Calculated properties

## a Si dangling bond (backed by two O and one Si) near the interface of SiO2 on Si(110), 1.4 Å into the amorphous SiO2 from interface 1, total charge 0, reaction: Si-H → bare Si + H on a nearby anion
r2SCAN + transition-state theory with a kT/h prefactor results
remark: one path at one site in one model; the same calculation in HSE06 missed its lab check
base-10 logarithm of the zero-point-corrected forward rate in s⁻¹ at 125 °C: -29.2
base-10 logarithm of the zero-point-corrected forward rate in s⁻¹ at 400 °C: -11.8
log10 k_−1 (k_−1 in s⁻¹, reverse step, ZPE-corrected) at 125 °C: 4.6
log10 k_−1 (k_−1 in s⁻¹, reverse step, ZPE-corrected) at 400 °C: 8.2